DFT results

zinc-blende GaAs (F-43m), carbon–vacancy defect pair (C_{As}–Vac_{As}), charge +1, spin 1/2, about Cs symmetry, nucleus: Ga with 1 C at 1.98 Å and 2 As at 2.46 Å, 4.74 Å from the atom with the most spin; DFT-HSE06 (remark: this charge is never the stable one; the isotropic part lacks core polarization); ⁶⁹Ga principal hyperfine coupling constant (smallest in magnitude): 23.0 MHz; middle principal value of A(⁶⁹Ga) by magnitude: 23.2 MHz; largest-magnitude principal value of the ⁶⁹Ga hyperfine tensor: 33.5 MHz
wurtzite GaN (P63mc), Mn on Ga's site next to P on N's site, charge 0, spin 2, about C3v symmetry, nucleus: Ga with 4 N at 1.93 to 1.98 Å, 2.86 Å from the atom with the most spin, mean of 3 alike; DFT-HSE06 (remark: the isotropic part lacks core polarization); ⁶⁹Ga principal hyperfine coupling constant (smallest in magnitude): 5.10 MHz; middle principal value of A(⁶⁹Ga) by magnitude: 5.59 MHz; largest-magnitude principal value of the ⁶⁹Ga hyperfine tensor: 7.38 MHz
β-Ga2O3, indium–oxygen defect pair (In_{Ga}–O_{i}), charge -1, spin 1/2, on the Ga site with 6 O at a mean 2.00 Å, about C1 symmetry, nucleus: Ga with 6 O at 1.92 to 2.13 Å, 2.68 Å from the atom with the most spin; DFT-HSE06 (remark: this charge is never the stable one; the isotropic part lacks core polarization); ⁶⁹Ga principal hyperfine coupling constant (smallest in magnitude): -18.9 MHz; middle principal value of A(⁶⁹Ga) by magnitude: -19.3 MHz; largest-magnitude principal value of the ⁶⁹Ga hyperfine tensor: -20.5 MHz
HfZrO4 (Pc), Ga on Hf's site next to Ga on Hf's site, polar orthorhombic phase, Hf and Zr in alternate (001) planes, charge -1, spin 1/2, about C1 symmetry, nucleus: Ga with 6 O at 1.90 to 2.16 Å, part of the defect, 1.9 Å from the atom with the most spin; DFT-HSE06 (remark: this charge is never the stable one; the isotropic part lacks core polarization); ⁶⁹Ga principal hyperfine coupling constant (smallest in magnitude): -112 MHz; middle principal value of A(⁶⁹Ga) by magnitude: -114 MHz; largest-magnitude principal value of the ⁶⁹Ga hyperfine tensor: -116 MHz